{"compound": "NaTbZnSe3", "space_group": "Cmcm", "method": "r2SCAN+rVV10", "density [g/cm³]": 5.46, "energy above competing phases [meV/atom]": 72}